Hf2O3 (space group C2/m)
functional: DFT-r2SCAN
average volume per atom: 12.9 Å³/atom

ZnAg2SiTe3S (space group P1)
functional: DFT-HSE06
heat of formation: -0.35 eV per atom

Sn3As2Se6 (space group P-3)
functional: PET-MAD-S 1.6 (machine-learned potential)
bulk modulus B_0: 33 GPa

LaCu (space group P6_3/mmc)
functional: DFT-PBEsol
density: 6.994 g/cc
average nearest-neighbor distance: 2.748 Å
unit-cell parameter a: 4.312 Å
c lattice constant: 11.94 Å
average distance from the La site to its 6 nearest neighbors: 3.006 Å

HfTi2C (space group Cmmm)
functional: RPA@r²SCAN
heat of formation: -0.45 eV per atom

NaLiCrO4 (space group I-4)
functional: G0W0+BSE
E_b (lowest direct exciton): 3.645 eV
first bright exciton energy E_X: 3.729 eV
n(589 nm) with excitonic effects: 1.642

face-centered cubic Ag, -1.5% biaxial strain in the (110) plane
functional: SCC-DFTB (tight binding)
density of electronic states g(E) within roughly 0.2 eV on either side of the Fermi level: 0.333 states/eV per atom
average Fermi velocity: 11.76 10⁵ m/s
E_strained − E_unstrained: 3.104 meV per atom
mean in-plane stress σ_∥ (positive = tensile): -1.771 GPa

Sc2Al (space group P6_3/mmc), +1% biaxial strain in the (10-10) plane
functional: DFT-r2SCAN
average volume per atom: 21.6 Å³/atom

Zn2STe (space group I-42d)
functional: DFT-r2SCAN
average volume per atom: 23.7 Å³/atom

Ta3Nb5 (space group R32)
functional: DFT-r2SCAN
density: 11.27 g/cc
average nearest-neighbor distance: 2.710 Å
unit-cell parameter a: 7.554 Å
c lattice constant: 9.007 Å
Nb-site bond distance averaged over the first neighbor shell: 3.040 Å

Zr3B2 (space group P4/mbm)
functional: DFT-HSE06
density of electronic states g(E) within roughly 0.2 eV on either side of the Fermi level: 0.797 states/eV per atom

TiRuRhTl (space group F-43m)
functional: HSE03
computed VBM–CBM gap: 0.00 eV

Cu2Ni (space group Cmcm)
functional: MACE-MPA-0 (machine-learned potential)
heat of formation: 0.02 eV per atom

Mg2VPN4 (space group Fmm2)
functional: DFT-PBEsol
density of electronic states g(E) within roughly 0.4 eV on either side of the Fermi level: 0.350 states/eV per atom
highest spin moment of any atom: 1.044 μB

Pu (space group Fddd), +3.6% biaxial strain in the (010) plane
functional: DFT (LDA)
density of electronic states g(E) within roughly 0.2 eV on either side of the Fermi level: 2.193 states/eV per atom
average Fermi velocity: 2.334 10⁵ m/s

TiAgCo2 (space group P4/mmm)
functional: DFT-PBEsol
magnetic moment per atom: 0.20 μB per atom